First-principles data

| Compound | Space group | System | Method | Remark | Result |
|---|---|---|---|---|---|
| a shorted capacitor of wurtzite Al0.67Sc0.33N (0001) between Ti-ended TiN(111) electrodes | - | 8 cation planes thick, ordered alloy with zigzag chains of the rarer cation, rock-salt TiN strained to fit the film, abrupt single-domain model, polarized from bottom to top, with one added H atom in the bottom electrode, one per 55 Å², neutral cell, planes counted from the interface that the polarization points away from | r²SCAN+rVV10 | not checked against measurements; the electrode is strained by up to 5.6% | mean cation Bader charge in cation plane 7 2.22 e; mean cation Bader charge in cation plane 8 1.74 e |
| monoclinic HfO2 | P21/c | N on O's site next to Ta on Hf's site, on the O site with 4 Hf neighbours at a mean 2.20 Å, net spin 0 μB at charge 0 and 1 μB at charge -1 | HSE | such energies were too low in their lab check | vertical photoionization energy (electron release from charge -1) 1.52 eV |
| 4H-SiC | P63mc | Cl on C's site next to Ti on Si's site, 4H polytype, charge 0, spin 1/2, on the quasi-cubic site of C and the quasi-cubic site of Si, about Cs symmetry, nucleus: Ti with 4 C at 1.96 to 2.39 Å, 1 Cl at 2.41 Å and 1 Si at 2.64 Å, part of the defect and with the most spin | DD-PBE0 on HSE06 geometries | transition-metal guests' couplings missed their lab check; the ground state is unsure; much of the isotropic part may be the PAW potential's error; the orbital term is left out, and may be large | isotropic ⁴⁷Ti hyperfine coupling a 31.7 MHz |
| zinc–oxygen bond breaking in Zn(OH)(H2O)2–OSn(OH)3 on reaction with H3PO4 in water (cluster model of an oxide of indium, gallium, zinc or tin, for example IGZO or ITO) | - | 3 further explicit waters, etchant at 1 mol/L, a path on which the metal first binds the new group | PBE0-D3(BJ)/SMD//B3LYP-D4 | this method missed its lab check; a structure keeps a stray imaginary mode; includes the metal's uptake of water; the metal may hold too few waters; forms with a further bridge, which can be much lower, were left out | Gibbs energy of the first transition state relative to the separated reactants (Zn-O forms, 25 °C) -114.8 kJ/mol |
| Ta5N6 | P63/mcm | Si on Ta's site, the lowest of the inequivalent sites | r²SCAN | - | Bader charge of Si 3.04 e; magnetic moment of Si 0 μB; relaxation volume -5.2 Å³; shortest Si-N distance 1.96 Å |
| MoSi2 | I4/mmm | Nb migration by the vacancy mechanism, on Mo's site, paired with a vacancy of Mo | PBEsol on r²SCAN geometries | not checked against measurements; may not be converged with the cell's size; a structure wasn't relaxed in its final electronic state | solute-vacancy binding energy (positive if they attract) 0.03 eV |
| rutile TiO2 with 1 Zn for Ti and 1 interstitial Zn in 8 formula units | - | lowest arrangement found, stress-free, space group P1, the ideal rutile cell's axes a ≤ b, single domain at 0 K and fixed strain | r²SCAN+rVV10 with its own Born charges and ε∞ | this method missed its lab check; functionals give different forms of the rutile cell; a very soft mode makes the permittivity uncertain along one axis; functionals disagree over twofold along one direction; functionals disagree on whether it's polar; the cell is polar, so this may be a frozen ferroelectric's response; undoped rutile TiO2 comes out much too soft | static permittivity along a 149; static permittivity along b 103; static permittivity along c 115 |
| wurtzite gallium mononitride | P63mc | Ca–Be complex (Ca_Ga–Be_Ga), net spin 1 μB at charge -1 and 0 μB at charge -2 | r²SCAN | the pair isn't bound at some charges; such barriers missed their lab check, and real ones can be far lower | classical capture barrier from the configuration-coordinate curves (electron capture at charge -1) 0.27 eV; Marcus capture barrier (electron capture at charge -1) 0.39 eV; Marcus capture barrier (hole capture at charge -2) 0.09 eV |